Calculated properties

rev-vdW-DF2 gives CH₂C(O)CHCC* + O* -> CHC(O)CHCC* + OH* on Rh (100) (remark: this method missed its lab check; the barrier may be too low, as DFT didn't follow the whole path) an E_act vs. separately adsorbed reactants of 1.42 eV.